formula  space group  case  theory  remark  result
tetragonal Sc2Sb  P4/nmm  -  HISS+SOC  -  computed bandgap 0.00 eV
orthorhombic Al2InNP2  Imm2  (100) slab, 3.8 Å film  SG4  -  computed bandgap 2.44 eV
tetragonal ZnCu2La3  P4/mmm  (110) slab, 10.3 Å film  hybrid DFT (HSE06)  -  computed bandgap 0.00 eV
Co2Se3  -  (0001) film, about 10 Å thick  hybrid DFT (HSE06)  doubtful: the cell's symmetry or starting geometry may have kept it from a lower structure  electron affinity χ 4.42 eV